Simulation summary

tetragonal SrCaAg2F8 [#97] by DFT-r2SCAN => density ρ 4.707 g/cm3, average distance from each atom to its closest neighbor 2.155 Å, lattice parameter along the a axis 5.651 Å, c-axis lattice parameter 10.95 Å, average nearest-neighbor distance around Ca (CN = 8) 2.369 Å, average nearest-neighbor distance around Sr (CN = 8) 2.481 Å
orthorhombic InGa3AsPSb2 [#24] by DFT-HSE06 => density ρ 5.279 g/cm3, average distance from each atom to its closest neighbor 2.533 Å, lattice parameter along the a axis 5.958 Å, lattice parameter b 5.958 Å, c-axis lattice parameter 23.87 Å, average nearest-neighbor distance around P (CN = 4) 2.501 Å
monoclinic HfTi2S6 [#12] by r²SCAN+D3(BJ) => density ρ 4.273 g/cm3, average distance from each atom to its closest neighbor 2.428 Å, lattice parameter along the a axis 12.99 Å, lattice parameter b 3.487 Å, c-axis lattice parameter 8.335 Å, β angle of the conventional unit cell 106.1 deg
CsKUBr6 [F-43m] by DFT-PBEsol => density ρ 4.580 g/cm3, average distance from each atom to its closest neighbor 2.991 Å, lattice parameter along the a axis 10.89 Å, average nearest-neighbor distance around Cs (CN = 12) 3.849 Å, average nearest-neighbor distance around K (CN = 12) 3.849 Å
monoclinic Zn5In2Te6Se2 [#8] by DFT-HSE06 => density ρ 5.482 g/cm3, average distance from each atom to its closest neighbor 2.583 Å, lattice parameter along the a axis 14.80 Å, lattice parameter b 8.559 Å, c-axis lattice parameter 8.603 Å, β angle of the conventional unit cell 124.7 deg
cubic Ba3SiS5 [#215] by DFT-HSE06 => density ρ 3.545 g/cm3, average distance from each atom to its closest neighbor 2.592 Å, lattice parameter along the a axis 6.551 Å, average distance between each S atom and its closest neighbour 2.352 Å [observed: Ba3SiS5 (Pnma): density 4.04 g/cm³ (X-ray diffraction)]
Cs2RbScF6 [Fm-3m] by DFT-HSE06 => density ρ 4.015 g/cm3, average distance from each atom to its closest neighbor 2.357 Å, lattice parameter along the a axis 9.451 Å, average nearest-neighbor distance around Cs (CN = 6) 3.359 Å, average nearest-neighbor distance around Rb (CN = 6) 2.704 Å
InGa2AlPN3 [Cm] by DFT-r2SCAN => density ρ 5.181 g/cm3, average distance from each atom to its closest neighbor 2.021 Å, lattice parameter along the a axis 6.844 Å, lattice parameter b 6.863 Å, c-axis lattice parameter 4.835 Å, β angle of the conventional unit cell 91.27 deg
trigonal Sr5Nb2V2O15 [#156] by DFT-HSE06 => density ρ 5.350 g/cm3, average distance from each atom to its closest neighbor 1.996 Å, lattice parameter along the a axis 5.535 Å, c-axis lattice parameter 11.30 Å, average nearest-neighbor distance around Nb (CN = 3) 1.866 Å, average nearest-neighbor distance around V (CN = 3) 1.746 Å
monoclinic Be8Se5O3 [#8] by DFT-r2SCAN => density ρ 4.152 g/cm3, average distance from each atom to its closest neighbor 1.854 Å, lattice parameter along the a axis 11.48 Å, lattice parameter b 6.690 Å, c-axis lattice parameter 5.365 Å, β angle of the conventional unit cell 90.01 deg
orthorhombic Al3In2P2Sb3 [#44] by DFT-r2SCAN => density ρ 4.442 g/cm3, average distance from each atom to its closest neighbor 2.505 Å, lattice parameter along the a axis 4.300 Å, lattice parameter b 21.18 Å, c-axis lattice parameter 6.057 Å, average nearest-neighbor distance around In (CN = 4) 2.705 Å
orthorhombic ordered Nb3Se1.5S0.5 [#38] by r²SCAN+D3(BJ) => density ρ 7.295 g/cm3, average distance from each atom to its closest neighbor 2.644 Å, lattice parameter along the a axis 4.771 Å, lattice parameter b 4.770 Å, c-axis lattice parameter 16.53 Å, average nearest-neighbor distance around Se (CN = 5) 2.696 Å
monoclinic Nb4Co3PtGe4 [#6] by DFT-r2SCAN => density ρ 9.915 g/cm3, average distance from each atom to its closest neighbor 2.455 Å, lattice parameter along the a axis 6.370 Å, lattice parameter b 3.755 Å, c-axis lattice parameter 7.239 Å, β angle of the conventional unit cell 90.73 deg
ZnHg2Te3 [Cmc21] by DFT-r2SCAN => density ρ 7.123 g/cm3, average distance from each atom to its closest neighbor 2.711 Å, lattice parameter along the a axis 13.57 Å, lattice parameter b 7.845 Å, c-axis lattice parameter 7.440 Å, average nearest-neighbor distance around Zn (CN = 4) 2.651 Å
Li2IrI6 [P-31m] by r²SCAN+D3(BJ) => density ρ 5.724 g/cm3, average distance from each atom to its closest neighbor 2.730 Å, lattice parameter along the a axis 7.077 Å, c-axis lattice parameter 6.470 Å, average nearest-neighbor distance around I (CN = 3) 2.822 Å
monoclinic Ag4TaVP2O12 [#8] by DFT-PBEsol => density ρ 5.967 g/cm3, average distance from each atom to its closest neighbor 1.743 Å, lattice parameter along the a axis 12.83 Å, lattice parameter b 6.380 Å, c-axis lattice parameter 6.246 Å, β angle of the conventional unit cell 92.95 deg
monoclinic LaCoBC [#9] by DFT-r2SCAN => density ρ 6.437 g/cm3, average distance from each atom to its closest neighbor 1.911 Å, lattice parameter along the a axis 5.574 Å, lattice parameter b 5.592 Å, c-axis lattice parameter 7.467 Å, β angle of the conventional unit cell 102.0 deg
MgZnHg2STe3 [Pm] by DFT-PBEsol => density ρ 6.289 g/cm3, average distance from each atom to its closest neighbor 2.584 Å, lattice parameter along the a axis 7.506 Å, lattice parameter b 4.414 Å, c-axis lattice parameter 7.597 Å, β angle of the conventional unit cell 108.2 deg
tetragonal Ba2Au6SiGe [#99] by DFT-r2SCAN => density ρ 11.15 g/cm3, average distance from each atom to its closest neighbor 2.671 Å, average nearest-neighbor distance around Ge (CN = 5) 2.607 Å, average nearest-neighbor distance around Si (CN = 5) 2.487 Å
Y8C2Se3S [C2/m] by DFT-r2SCAN => density ρ 4.888 g/cm3, average distance from each atom to its closest neighbor 2.594 Å, lattice parameter along the a axis 13.57 Å, lattice parameter b 7.705 Å, c-axis lattice parameter 7.951 Å, β angle of the conventional unit cell 124.9 deg
orthorhombic Ti4Pt2SiGe3 [#38] by DFT-r2SCAN => density ρ 8.890 g/cm3, average distance from each atom to its closest neighbor 2.486 Å, lattice parameter along the a axis 3.825 Å, lattice parameter b 8.962 Å, c-axis lattice parameter 9.019 Å, average nearest-neighbor distance around Si (CN = 9) 2.572 Å
monoclinic Rb4K2AsP [#12] by DFT-HSE06 => density ρ 2.738 g/cm3, average distance from each atom to its closest neighbor 3.467 Å, lattice parameter along the a axis 23.82 Å, lattice parameter b 5.841 Å, c-axis lattice parameter 10.13 Å, β angle of the conventional unit cell 115.2 deg
monoclinic Ta2Nb2C5 [#8] by DFT-r2SCAN => density ρ 9.242 g/cm3, average distance from each atom to its closest neighbor 2.153 Å, lattice parameter along the a axis 9.984 Å, lattice parameter b 4.381 Å, c-axis lattice parameter 7.060 Å, β angle of the conventional unit cell 135.0 deg
tetragonal Li2HfTiRh2Pb2 [#115] by DFT-HSE06 => density ρ 10.93 g/cm3, average distance from each atom to its closest neighbor 2.745 Å, average nearest-neighbor distance around Hf (CN = 8) 2.802 Å, average nearest-neighbor distance around Ti (CN = 8) 2.736 Å